1. K4 Pb9 (P2₁/m): DFT-r2SCAN band gap Eg neglecting spin-orbit coupling (r2SCAN) 0.47 eV
2. C₁₃H₉ClO₄ (P2₁): DFT-r2SCAN band gap Eg neglecting spin-orbit coupling (r2SCAN) 2.18 eV
3. Al1 B1 Cs2 S4 (Fddd): DFT-r2SCAN band gap Eg neglecting spin-orbit coupling (r2SCAN) 3.60 eV
4. Cl3 Cs6 F2 H1 (C2/m): DFT-r2SCAN band gap Eg neglecting spin-orbit coupling (r2SCAN) 3.90 eV
5. Au2 Te3 Zr1 (C2/m): DFT-r2SCAN band gap Eg neglecting spin-orbit coupling (r2SCAN) 0.37 eV
6. In1 O6 Sb1 Ti1 (P3̄1c): DFT-r2SCAN band gap Eg neglecting spin-orbit coupling (r2SCAN) 3.19 eV
7. Ba4 P4 Si1 (P4₂/nmc): DFT-r2SCAN band gap Eg neglecting spin-orbit coupling (r2SCAN) 0.61 eV
8. C₃₀H₂₄N₄O₂ (P1): DFT-r2SCAN band gap Eg neglecting spin-orbit coupling (r2SCAN) 2.50 eV